r²SCAN+rVV10 run on SnGaAlOx glass (Sn:Ga:Al = 60:21:19) (remark: a learned potential made the glass; this method failed its lab check; its conductivities tend to be low) finished: vibrational thermal conductivity at 100 K in the Allen–Feldman model = 0.427 W/m·K, vibrational thermal conductivity at 150 K in the Allen–Feldman model = 0.587 W/m·K, vibrational thermal conductivity at 200 K in the Allen–Feldman model = 0.702 W/m·K, vibrational thermal conductivity at 250 K in the Allen–Feldman model = 0.785 W/m·K, vibrational thermal conductivity at 400 K in the Allen–Feldman model = 0.919 W/m·K, vibrational thermal conductivity at 500 K in the Allen–Feldman model = 0.961 W/m·K
hybrid DFT (HSE06) run on amorphous InGaZnO4, Mg on Zn's site, mean over sites (remark: this method missed its lab check; a learned potential made the glass; only 3 of 6 sites gave a value) finished: vertical defect level above Ev, charge state +1 to 0 = 1.95 eV, vertical CTL (+1 → 0) depth from the CBM = 0.80 eV